We ran HISS on a Si dangling bond (backed by two Si and one Ge, a model of the Pb1 centre) near the interface of SiO2 on pseudomorphic Si0.75Ge0.25(001) with the in-plane lattice constant of Si (1.0 Å into the Si0.75Ge0.25 from interface 1, total charge 0, reaction: Si-H + HF → Si-F + H2) (remark: one path at one site in one model; the reactants have a lower arrangement; not checked against measurements) and found that its forward activation energy is 1.76 eV.
When a Si dangling bond (backed by one Ge, one O and one Si) near the interface of HfO2/SiO2 on Si0.75Ge0.25(001) strained to Si (0.6 Å into the Si0.75Ge0.25 from interface 1, the upper (001) face of Si0.75Ge0.25 against SiO2, total charge 0, reaction: Si-H → bare Si + H on a nearby anion) is calculated with HSE06 (remark: one path at one site in one model; this method missed its lab check), the forward activation energy is 3.31 eV.
When Si dangling bond back-bonded to two Si and one O near the interface of the HfO2/SiO2/Si(001) stack (0.5 Å into the Si from interface 4, the lower (001) face of Si against SiO2, total charge 0, reaction: among the atoms of Si-H + HF, a step that breaks Si-H, O-H and Hf-F and forms Si-F, Hf-H and H-H) is calculated with r²SCAN+rVV10 (remark: one path at one site in one model; a more direct path may be much lower; the start differs between HSE06 and r2SCAN; not checked against measurements), the forward activation energy is 1.66 eV.
We ran r2SCAN on a Si dangling bond (backed by three C) near the interface of SiO2 on 4H-SiC(1-100) (0.2 Å into the 4H-SiC from interface 1, total charge 0, reaction: Si• + H2 → Si-H + H) (remark: one path at one site in one model; a doubtful saddle; no saddle lies above both ends; the same calculation in HSE06 missed its lab check) and found that its forward activation energy is 0.91 eV.
We ran HISS on a Si dangling bond bonded to two O atoms and one Si atom near the interface between SiO2 and Si(110) (1.4 Å into the amorphous SiO2 from interface 1, total charge 0, reaction: Si-H + H′2 → Si-H′ + HH′) (remark: one path at one site in one model; the same calculation in HSE06 missed its lab check) and found that its forward activation energy is 2.19 eV, its reverse barrier is 2.58 eV and its reaction energy is -0.39 eV.
We ran HISS on host Zn-O bond close to the interface of an amorphous SiO2 film on amorphous InGaZnO4 (0.6 Å into the amorphous SiO2 from interface 1, total charge 0, reaction: Zn-O + HCl → Zn-Cl + H-O) (remark: one path at one site in one model; not checked against measurements) and found that its forward activation energy is 2.60 eV, its reverse barrier is 0.44 eV and its reaction energy is 2.16 eV.
When vacant O site near the boundary between non-crystalline HfO2 and non-crystalline InGa3Zn2O8 (0.7 Å into the amorphous InGa3Zn2O8 from interface 1, total charge +1, reaction: H in the O vacancy → the vacancy + H on a nearby anion) is calculated with HISS (remark: one path at one site in one model; not checked against measurements), the forward activation energy is 1.04 eV, the reverse barrier is 1.32 eV and the reaction energy is -0.28 eV.
We ran HISS on a regular O atom near the interface of Al2O3 on cation-terminated In0.5Ga0.5As(001) (0.6 Å into the amorphous Al2O3 from interface 2, the lower cation-terminated (001) face of In0.5Ga0.5As against Al2O3, total charge +1, reaction: H in a bond of the channel → H on the interface's O) (remark: one path at one site in one model; the bonds that change differ from those named; not checked against measurements) and found that its forward activation energy is 0.86 eV, its reverse barrier is 1.43 eV and its reaction energy is -0.58 eV.